DFT results

1. tetragonal palladium sulfide (100) with a zinc-blende aluminum antimonide (110) overlayer: r2SCAN+rVV10 work per unit area to separate the interface into two free surfaces 1.59 J/m2, d$_{min}$ (film–substrate) 2.26 Å, potential step due to the interface dipole -0.69 eV
2. trigonal MgAl$_{2}$C$_{2}$(0001) with a MoSi2-type OsAl$_{2}$(101) overlayer: r2SCAN+rVV10 work per unit area to separate the interface into two free surfaces 2.28 J/m2, d$_{min}$ (film–substrate) 2.08 Å, potential step due to the interface dipole 0.93 eV
3. C2 BaTi2O5(10-1) on R-3m NaInSe2(10-14): r2SCAN+rVV10 work per unit area to separate the interface into two free surfaces 1.07 J/m2, d$_{min}$ (film–substrate) 2.18 Å, potential step due to the interface dipole -0.70 eV
4. Bi substituting for Si at the WSi$_{2}$(110)/Si(001) interface, 1.12×10¹⁴ cm⁻²: DFT-HSE06 (remark: an idealized interface; the same calculation in r2SCAN failed its lab check) electron Schottky barrier height 0.64 eV, φ$_{B}$,p 0.51 eV
5. F-43m InP(100) on F-43m CdSe(100), fit 4: DFT-HSE06 VBO (InP relative to CdSe) 0.10 eV
6. LaIr$_{5}$ on zinc oxide (10$\bar{1}$0): r2SCAN with HSE06 band edges (remark: this method failed its lab check) barrier height Φ$_{Bn}$ -0.13 eV, barrier height Φ$_{Bp}$ 2.63 eV
7. interface of gallium phosphide with GaAs$_{1-x}$P$_{x}$ (x = 0.8125), pseudomorphic on GaP(001): HSE06 + spin-orbit coupling CBO (GaAs$_{0.1875}$P$_{0.8125}$ relative to GaP) -0.011 eV, VBO (GaP relative to GaAs$_{0.1875}$P$_{0.8125}$) -0.165 eV, calculated band gap of GaP 2.218 eV, calculated band gap of GaAs$_{0.1875}$P$_{0.8125}$ 2.042 eV
8. Bi substituting for Ge at the NiGe(101)/Ge(111) interface, 1.79×10¹⁴ cm⁻²: DFT-r2SCAN (remark: an idealized interface; this method failed its lab check) energy of the substitutional solute deep inside the Ge region, relative to the primary interface site 1.32 eV, energy change on moving the solute from the main interface site to a substitutional site in the 6th Ge atomic layer 1.20 eV, E(Ge site, 3rd atomic layer of Ge) − E(main interface site) 0.93 eV, E(Ge site, 1st atomic layer of Ge) − E(main interface site) 0.56 eV, energy difference ΔE for Ge-site substitution in the first NiGe atomic layer, measured from the main interface site 0.00 eV, relative energy (Ge site in bulk-like NiGe vs. main interface site) 1.00 eV
9. fcc copper(110) with an orthorhombic lanthanum yttrium oxide (001) overlayer: r2SCAN+rVV10 (remark: an idealized interface; this method failed its lab check) inverse interface capacitance 1/C$_{i}$ (ions frozen) -0.4 m²/F, ΔEOT (frozen ions) -0.2 Å
10. tetragonal InGaSb$_{2}$(100) [zincblende (110)] with a bcc niobium(110) overlayer: r2SCAN+rVV10 with HSE06 band edges (remark: this method failed a lab check: a barrier's change between two metals on one substrate) barrier height Φ$_{Bn}$ -0.28 eV, barrier height Φ$_{Bp}$ 0.39 eV
11. tetragonal CoGa$_{3}$(111) with a hexagonal Ti$_{2}$AlC(0001) overlayer: r2SCAN+rVV10 work per unit area to separate the interface into two free surfaces 3.87 J/m2, d$_{min}$ (film–substrate) 2.58 Å, contact potential difference Φ(Ti$_{2}$AlC) − Φ(CoGa$_{3}$) 0.30 eV
12. hafnium disilicide on β-Ga$_{2}$O$_{3}$(001): DFT-r2SCAN interface energy -0.93 J/m2
13. P63/mmc Ta3AlC2(0001) on Fm-3m MnS(100): r2SCAN+rVV10 (remark: this method failed a lab check: work of separation) work per unit area to separate the interface into two free surfaces 2.40 J/m2
14. zirconium disilicide on H-terminated diamond(110): DFT-r2SCAN interface energy 0.66 J/m2
15. titanium monosilicide on silicon(001), with interfacial B: r2SCAN with HSE06 band edges (remark: this method failed its lab check) barrier height Φ$_{Bn}$ 0.42 eV, barrier height Φ$_{Bp}$ 0.70 eV
16. Re$_{3}$Ti/a-Al$_{2}$O$_{3}$ interface: r2SCAN with HSE06 band edges (remark: a learned potential made the glass; doubtful) barrier height Φ$_{Bp}$ 4.458 eV
17. pyrochlore lanthanum stannate (100) with a fcc aluminum(100) overlayer: r2SCAN+rVV10 with HSE06 band edges (remark: this method failed a lab check: a barrier's change between two metals on one substrate) barrier height Φ$_{Bn}$ 0.77 eV, barrier height Φ$_{Bp}$ 3.67 eV
18. P-4m2 AlInP2(112) [zincblende (110)] on P-4m2 Si3Ge(112) [diamond structure (110)]: r2SCAN+rVV10 with HSE06 band edges (remark: not checked against measurements) VBO (AlInP$_{2}$ relative to Si$_{3}$Ge) -0.79 eV, CBO (AlInP$_{2}$ relative to Si$_{3}$Ge) 0.57 eV
19. molybdenum disilicide on diamond(111): DFT-r2SCAN interface energy 3.71 J/m2
20. corundum-structured alumina(0001) covered by palladium(001): r2SCAN+rVV10 interlayer distance at the interface 1.91 Å
21. hexagonal cadmium selenide (0001)A/rhombohedral manganese titanate (0001) junction: r2SCAN+rVV10 with HSE06 band edges VBO (CdSe relative to MnTiO$_{3}$) 0.72 eV, CBO (CdSe relative to MnTiO$_{3}$) -1.17 eV
22. chalcopyrite copper indium telluride (110) with a CsCl-type LiTl(110) overlayer: r2SCAN+rVV10 with HSE06 band edges (remark: this method failed a lab check: a barrier's change between two metals on one substrate) barrier height Φ$_{Bn}$ 0.24 eV, barrier height Φ$_{Bp}$ 0.59 eV
23. rhombohedral PdCoO$_{2}$(01$\bar{1}$2) with a cubic iron(110) overlayer: r2SCAN+rVV10 work per unit area to separate the interface into two free surfaces 3.39 J/m2, d$_{min}$ (film–substrate) 2.02 Å, contact potential difference Φ(Fe) − Φ(PdCoO$_{2}$) -0.07 eV
24. hexagonal tungsten disulfide (0001)/rock-salt potassium iodide (100) junction: r2SCAN+rVV10 with HSE06 band edges VBO (WS$_{2}$ relative to KI) 0.68 eV, CBO (WS$_{2}$ relative to KI) -2.53 eV
25. amorphous SiO$_{2}$/largely crystalline HfO$_{2}$ with a layer of Gd oxide at 10.9×10¹⁴ cations/cm²: DFT-r2SCAN (remark: a learned potential made the glass; this method failed its lab check) gate threshold voltage shift -0.701 V, added thickness 3.941 Å, energy per cation with respect to the bulk crystalline oxide -0.099 eV
26. I4mm BaSrTi2O6(100) [perovskite (110)] on F-43m AlP(110): r2SCAN+rVV10 with HSE06 band edges VBO (BaSrTi$_{2}$O$_{6}$ relative to AlP) -2.71 eV, CBO (BaSrTi$_{2}$O$_{6}$ relative to AlP) -1.67 eV
27. rhenium diboride on gallium nitride (000$\bar{1}$): DFT-r2SCAN interface energy 2.96 J/m2
28. solid solution of arsenic in gold at a temperature of 500 K: DFT-r2SCAN free energy of grain boundary segregation -0.255 eV, segregation energy at the most favorable site -0.399 eV, excess volume per solute atom 2.737 Å3
29. Fm-3m Cu(100) on C2/m Al2O3(100): r2SCAN+rVV10 d$_{min}$ (film–substrate) 2.48 Å, potential step due to the interface dipole 0.76 eV
30. amorphous SiO$_{2}$/largely crystalline HfO$_{2}$ with an oxide layer whose cations are 75% Sn and 25% Nb: DFT-r2SCAN (remark: a learned potential made the glass) gate threshold voltage shift -0.129 V, added thickness 2.932 Å, energy per cation with respect to the bulk crystalline oxide 0.614 eV
31. amorphous Si0.6Sr0.4O0.97N0.42 on InGaSb2: dielectric-dependent PBE0 (remark: a learned potential made the glass; this method failed its lab check) calculated dielectric film band gap (E$_{g}$) 5.826 eV
32. β-Al0.25In0.25Ga1.5O3/β-Ga2O3 on β-Al0.25In0.25Ga1.5O3(−201): a dielectric-dependent hybrid + spin-orbit coupling CBO (β-Ga$_{2}$O$_{3}$ relative to β-Al$_{0.25}$In$_{0.25}$Ga$_{1.5}$O$_{3}$) -0.134 eV, calculated band gap of β-Al$_{0.25}$In$_{0.25}$Ga$_{1.5}$O$_{3}$ 4.949 eV, calculated band gap of β-Ga$_{2}$O$_{3}$ 4.891 eV